Simulation summary

When an In atom (with a share of the trapped electrons; neighbours O at 2.10, 2.24 and 2.25 Å; nearest metal Zn at 3.02 Å; 3.65 Å from the defect) at interstitial H (charge -1; as a hydroxyl; nearest metals Zn at 2.2 Å, Zn at 2.3 Å, In at 2.5 Å, In at 2.6 Å and In at 2.7 Å) in InGaZnO4 (amorphous, quench rate = 270 K/ps) is calculated with r2SCAN ΔSCF (remark: not checked against measurements; a learned potential made the glass; metals trap two of the electrons, and in HSE06 such forms are almost never as stable as charge +1; includes a lasting rearrangement of the glass; without the cell's charged background, about 0.2 eV higher per unit of positive charge), the core-level In 3d binding-energy shift (relative to its element's mean in the defect-free film) is -0.34 eV.